We ran r²SCAN on monoclinic PrPbO₂Cl (P2₁/m, No. 11) and found that its lead electric field gradient (Vzz) is -19.6 ×10²¹ V/m², its η of the EFG at Pb is 0.14, its chlorine electric field gradient (Vzz) is -0.92 ×10²¹ V/m², its η of the EFG at Cl is 0.80, its Cl NQCC (absolute value) is 1.82 MHz and its highest Cl NQR frequency is 1.00 MHz.

When tetragonal AlAg₄Mg₅ (P4/mmm, No. 123) is calculated with r²SCAN, the aluminum electric field gradient (Vzz) is -0.41 ×10²¹ V/m², the η of the EFG at Al is 0.00, the Al NQCC (absolute value) is 1.44 MHz and the highest Al NQR frequency is 0.431 MHz.

We ran r²SCAN on trigonal Mo₂C (P3̄m1, No. 164) and found that its molybdenum electric field gradient (Vzz) is -3.54 ×10²¹ V/m², its η of the EFG at Mo is 0.00, its Mo NQCC (absolute value) is 1.88 MHz, its highest Mo NQR frequency is 0.565 MHz and its carbon electric field gradient (Vzz) is 0.01 ×10²¹ V/m².

We ran r2SCAN+rVV10 on trigonal LaCa₇N₃ (P3m1, No. 156) and found that its lanthanum electric field gradient (Vzz) is -7.90 ×10²¹ V/m², its η of the EFG at La is 0.00, its La NQCC (absolute value) is 39.4 MHz, its highest La NQR frequency is 8.44 MHz, its nitrogen electric field gradient (Vzz) is -1.13 ×10²¹ V/m² and its η of the EFG at N is 0.08.